With r2SCAN+rVV10 with HSE06 band edges, we obtain for Fm-3m CaS(100) grown on P4/nmm AgLaOS(102) a valence-band edge of the film above that of the substrate of -0.657 eV and a conduction-band edge of the film above that of the substrate of 0.345 eV. Calculations on Pm-3m BaSnO3(100) covered by Cmcm SnSe(010) with r2SCAN+rVV10 yield a work of separation per unit area of 1.20 J m⁻², a shortest interfacial contact distance of 2.74 angstrom and a dipole potential step across the interface of -0.185 eV. With r2SCAN+rVV10 with HSE06 band edges, we obtain for 1L-MgCl2/1L-ZrNI a conduction-band edge of the top layer above that of the bottom layer of 2.41 eV. Calculations on Ia-3 La2O3(110) covered by F-43m InSb(110) with r2SCAN+rVV10 yield a work of separation per unit area of 0.466 J m⁻², a shortest interfacial contact distance of 2.10 angstrom and a dipole potential step across the interface of 1.46 eV. With r2SCAN+rVV10, we obtain for R-3 BaSnF6(10-10) covered by I-42m Cu2ZnGeS4(001) a work of separation per unit area of 0.292 J m⁻², a shortest interfacial contact distance of 2.30 angstrom and a dipole potential step across the interface of 0.296 eV. Calculations on P21/m Bi2In4S9(001) on I-42d CuInSe2(110) with r2SCAN+rVV10 yield a work of separation per unit area of 0.840 J m⁻², a shortest interfacial contact distance of 2.26 angstrom and a dipole potential step across the interface of -0.0430 eV. With r2SCAN+rVV10, we obtain for Pm-3m VIr3(110) on I4/mmm TaNi2(001) a work of separation per unit area of 5.13 J m⁻², a shortest interfacial contact distance of 2.32 angstrom and a contact potential difference of -0.369 eV. Calculations on Fddd SrN6(001) covered by Fm-3m Cu(111), fit 4 with r2SCAN+rVV10 yield a shortest interfacial contact distance of 2.17 angstrom and a dipole potential step across the interface of 0.470 eV.